KYCuO$_{3}$ (potassium yttrium copper oxide) [Imm2] / SevenNet-0 (machine-learned potential) (remark: without LO-TO splitting) / maximum zone-center phonon frequency (no LO-TO splitting) 550 1/cm